LDA gives SnAuAs [R3m] a hole mass (harmonic mean over directions) of 0.217 m_e. LDA gives CoTiSi [P6̄2m] (-1.2% strain applied along the [112̄0] axis) a density of states within about 0.2 eV of the Fermi level of 0.700 states/eV per atom, an energy relative to the unstrained cell of 1.254 meV/atom and a uniaxial stress, positive in tension of -3.247 GPa. PBEsol gives Co₄RhTi [F4̄3m] an elastic constant C44 of 104.7 GPa, a largest spin moment on one atom of 1.547 μB, a Poisson's ratio (Hill average) of 0.312, a longitudinal speed of sound in a polycrystal of 6.279 km/s, a transverse speed of sound in a polycrystal of 3.282 km/s and an elastic Debye temperature of 480.2 K. TASK predicts that Zn₂PbCs₂Se₄ [C2/m] has a hole mass (harmonic mean over directions) of 1.105 m_e. PBEsol gives ordered In₀.₅Ga₀.₅Te₀.₅S₂.₅ [P1] (remark: doubtful: it relaxed to a cell whose proportions differ from the given one's by over 8%) a mean electron mass of 0.87 m_e. SevenNet-l3i5 (machine-learned potential) gives Mn₃Ir₃CrV [P6̄m2] (+2% [112̄0] uniaxial strain, lateral dimensions fixed) (remark: without LO-TO splitting) a top optical phonon of 319 cm-1. LDA predicts that PdAg₂Cu [I4/mmm] has an energy of formation of 0.00 eV/atom. PBEsol predicts that AgSrO₂ [C2/m] (+1.2% strain applied along the [001] axis) (remark: doubtful) has a mean electronic relative permittivity of 10.64 and a long-wavelength refractive index (mean over directions) of 3.261.